r²SCAN gives (Mg, Si) co-doped layered hexagonal AlN with 16.7% Mg and 16.7% Si on the cation sites, layers held flat (epitaxially strained to the (0001) plane of the wurtzite phase at -2% biaxial strain, single Al<sub>32</sub>Mg<sub>8</sub>Si<sub>8</sub>N<sub>48</sub> SQS) (remark: not checked against measurements) an a-axis lattice parameter of 3.058 Å and a cell length c of 4.752 Å.
HSE gives a P vacancy near the Al<sub>2</sub>O<sub>3</sub>/InP(001) (In-terminated) interface (7.9 Å into the InP from interface 2, the lower cation-terminated (001) face of InP against Al2O3, at a site bonded to 4 In) (remark: one site in one model; a metastable level; this method missed its lab check; includes rebonding) an ε<sub>vert</sub>(0→-1) − E<sub>VBM</sub>(InP) of 1.56 eV, a Franck-Condon relaxation energy in charge state -1 after the vertical transition from 0 of 0.64 eV, an ε<sub>vert</sub>(-1→0) − E<sub>VBM</sub>(InP) of 0.48 eV, a Franck-Condon relaxation energy in charge state 0 after the vertical transition from -1 of 0.44 eV and a mass-weighted atomic displacement on charge capture or emission, ΔQ (0/-1) of 11.8 amu^½ Å.
HSE06+D3(BJ) gives H_i near the a-HfO<sub>2</sub>/1L-WSe<sub>2</sub> interface (d = 4.0 Å from interface 1 into a-HfO<sub>2</sub>, bonding: 1 O (q = +1), 2 Hf (q = -1)) (remark: one site in one model; shallow levels aren't counted) an energetically favoured charge state with the Fermi level at the valence-band maximum of single-layer WSe<sub>2</sub> of 1 e and a net charge of the most stable defect state when the Fermi level is aligned with the CBM of the WSe<sub>2</sub> monolayer of -1 e.
GGA-PBEsol predicts that the band of the Si-O stretch of O bonded to Hf and Si (mixed with the Hf-O stretch of O bonded to Hf and Si; one mode per cell) at the reacting site before the step Hf-O-H* + Zr(NMe2)4 → Hf-O-Zr(NMe2)3* + HNMe2 (earlier: HfCl4 binds at O-H and loses Cl as HCl, then H2O replaces the grafted group's Cl with OH, releasing HCl (three times)) on α-cristobalite SiO<sub>2</sub>(101) with a single-silanol density of 4.9 nm⁻² (lateral cell size 1.6 nm²) (remark: not checked against measurements; rough, from few k-points) has an infrared intensity per cell, sum of the two in-plane polarizations of 34 km/mol.
r²SCAN predicts that Co substituting for Si at the Σ5 (310)[001] symmetric tilt grain boundary in fluorite NiSi<sub>2</sub> (lowest-energy site, one solute atom per 0.92 nm²) has a shortest Co–Si interatomic distance involving the solute of 2.23 Å, a shortest Co–Ni interatomic distance involving the solute of 2.33 Å, a Bader charge on the Co solute atom of -0.59 e, a Hirshfeld magnetic moment of the Co solute of 0.43 μ_B and a V<sub>Voronoi</sub> of the Co solute of 14.0 Å^3.
r²SCAN predicts that osmium on the nickel site in Ni<sub>2</sub>Si [Pnma] (lowest-energy inequivalent site, rich limits bounded by the elemental phases or spontaneous vacancy formation, competing compounds not considered) (remark: not checked against measurements) has a solution energy of Os under Ni-rich conditions, relative to bulk Os of 0.70 eV and a solution energy of Os under Si-rich conditions, relative to bulk Os of -0.09 eV.
CCSD(T)//ωB97X-D3(BJ) predicts that the gas-phase dissociative ionization e⁻ + SeCl(NEt2) → SeCl + NEt2⁺ (rearranged) + 2 e⁻ (remark: not checked against measurements) has a 0 K thermochemical threshold energy of 7.50 eV.
RPBE at r²SCAN's lattice gives the phosphorus–arsenic complex (P<sub>Si</sub>–As<sub>Si</sub>) in 4H-SiC (4H polytype, charge state 0, point group Cs) (remark: the structure may be metastable in r2SCAN) a shortest P–C bond length at the defect of 1.792 Å.